We ran r2SCAN+rVV10 on the MgHg$_{2}$Te$_{3}$(33$\bar{1}$) surface (space group Cc, monoclinic) and found that its surface energy γ is 0.32 J/m2.
We ran r2SCAN meta-GGA on Pt$_{5}$HgP (space group P4/mmm, tetragonal) and found that its formation energy is -0.25 eV/atom.
When BaBi$_{3}$ (space group Pm$\bar{3}$m, cubic) is calculated with r2SCAN+rVV10, the magnetic moment per atom is 0.00 Bohr magnetons per atom.
We ran HSE06 hybrid DFT on SiSe (space group Pnma, orthorhombic) and found that its calculated direct gap E$_{g}$^dir is 0.85 eV.
We ran r2SCAN+rVV10 on Pd4BiAs3 (space group Imm2) and found that its magnetic moment per atom is 0.00 Bohr magnetons per atom.
We ran Boltzmann equation in r2SCAN+rVV10 on AgMgGaTe3 (space group C2221) (temperature: 300) and found that its mean phonon thermal conductivity κ$_{ph}$ at 300 K calculated using r2SCAN with van der Waals corrections is 1.72 W/mK, its lattice contribution to the thermal conductivity along the least conducting axis at 300 K, calculated by solving the BTE with the r²SCAN functional is 1.38 W/mK, its highest-to-lowest directional ratio of lattice thermal conductivity κ$_{l}$ at 300 K obtained by solving the BTE with r2SCAN force constants is 1.41, its average phonon linewidth-to-frequency ratio at 300 K from the Boltzmann transport equation with r2SCAN is 2.42 % and its relative coherence contribution to the lattice thermal conductivity at 300 K (BTE, r2SCAN) is 5.42 %.
We ran anisotropic Eliashberg theory in r2SCAN on LaRuSi (space group P4/nmm, tetragonal) and found that its superconducting transition temperature from anisotropic Eliashberg theory with the r2SCAN functional is 1.0 K.
When CaHfS3 (space group Pnma) is calculated with r2SCAN meta-GGA, the bulk modulus K is 78 GPa.
We ran r2SCAN+U on NiCrO4·H2O (space group C2/c) and found that its mean atomic volume is 10.5 A^3/atom.
When Zn$_{2}$TaN$_{3}$ (space group Cmc2$_{1}$, orthorhombic) is calculated with HSE06 hybrid DFT, the mean atomic volume is 13.9 A^3/atom.
We ran a model fitted to full electron-phonon transport (PBEsol, on bands fitted to HSE06's, with spin-orbit coupling) on CdZn$_{3}$Se$_{4}$ (space group P$\bar{4}$3m, cubic) and found that its p-type PF_max (averaged over directions, model fitted to full electron-phonon matrix elements) is 9.2 μW/(cm K²).
We ran r2SCAN meta-GGA on the Zr$_{2}$Ti$_{2}$N$_{3}$(101) surface (space group C2/m, monoclinic) and found that its WF is 2.68 eV.
When Rb$_{2}$CuSb (space group Cmcm, orthorhombic) is calculated with r2SCAN+rVV10, the bulk modulus K is 19 GPa.
When NiRu$_{3}$Al$_{4}$ (space group Im$\bar{3}$m, cubic) (spin-orbit: if heavy) is calculated with r2SCAN with the coupling to phonons, the γ (r2SCAN, with SOC correction if any) is 8.02 mJ/(mol K²).
When scheelite-type BaWO$_{4}$ is calculated with B3LYP, the calculated band gap is 6.64 eV.
We ran r2SCAN meta-GGA on the Hf$_{2}$Ge(110) surface (space group I4/mcm, tetragonal) and found that its surface energy γ is 2.54 J/m2.